DFT results

## Sc2GaAlN4 in P4mm, no. 99
PBEsol results
remark: without LO-TO splitting
top optical phonon: 747 cm-1

## NaZn2AlS4 in I-42m
r2SCAN results
lowest optical phonon at the zone centre (negative if imaginary): 94.03 cm⁻¹
mean electronic relative permittivity: 4.591
long-wavelength refractive index (mean over directions): 2.143
birefringence (extraordinary less ordinary index): -0.030